First-principles data

Q: What does r2SCANh give for YBi15O24 (P1, triclinic)?
A: The theoretical E_gap with SO coupling is 3.36 eV, the ρ is 8.51 g/cm^3 and the decomposition energy ΔEd (compound minus competing phases) is 33 meV per atom.

Task: estimate the r2SCANh result for PrBi7In8O24 (P1) (remark: 4f levels left out).
Answer: theoretical E_gap with SO coupling 3.75 eV

Task: estimate the HSE06 hybrid DFT result for MgZn7In8P8S8 (P1, triclinic).
Answer: theoretical E_gap with SO coupling 1.72 eV, ρ 4.25 g/cm^3 and decomposition energy ΔEd (compound minus competing phases) 67 meV per atom

Q: What does HSE06 hybrid DFT give for KNaBi2Ti4O12 (Amm2)?
A: The theoretical E_gap with SO coupling is 4.33 eV.

Task: estimate the B3LYP result for KCu15Al16Se24S8 (P1, triclinic).
Answer: theoretical E_gap with SO coupling 2.61 eV, ρ 4.13 g/cm^3 and decomposition energy ΔEd (compound minus competing phases) 30 meV per atom

Task: estimate the HSE06 hybrid DFT result for Pb15MgZr16O48 (Imm2).
Answer: theoretical E_gap with SO coupling 3.75 eV and ρ 7.70 g/cm^3

Q: What does r2SCANh give for Zn15Ti16SnO48 (R3, rhombohedral)?
A: The theoretical E_gap with SO coupling is 1.02 eV, the ρ is 5.31 g/cm^3 and the decomposition energy ΔEd (compound minus competing phases) is 59 meV per atom.

Task: estimate the r2SCANh result for MgZn7Ga16Ge8N32 (I-42m, tetragonal).
Answer: theoretical E_gap with SO coupling 2.94 eV, ρ 6.04 g/cm^3 and decomposition energy ΔEd (compound minus competing phases) 10 meV per atom